DFT results

crystal & system & method & remark & formation energy (reference phases: Ir(s), CH4(g), H2O(g), H2(g)) [eV] \\
\hline
iridium acetylacetonate complex Ir(acac)2 adsorbed on Ir(111) & acac: acetylacetonate & optB88-vdW//rev-vdW-DF2 & the same calculation in rev-vdW-DF2 missed its lab check & 9.37 \\